{"compound": "thermal ALD of Rh on Rh(100) using Rh(CH2CHCH2)(CO)2 and H2", "system": "doses: 10 Pa for 2 s then 100 Pa for 10 s, with 5 s purges", "method": "a mean-field microkinetic model on r2SCAN+rVV10//rev-vdW-DF2 (worse than guessing on published processes)", "remark": "this model missed its lab check; the model has no sink for the precursor's carbon, so any that stays limits growth; saturation is unsure, as dense layers rebuild the surface; self-limited growth", "net growth per cycle (GPC) of Rh at 200 °C [atoms/nm²]": 2.0, "net growth per cycle (GPC) of Rh at 300 °C [atoms/nm²]": 2.6, "net growth per cycle (GPC) of Rh at 400 °C [atoms/nm²]": 2.6}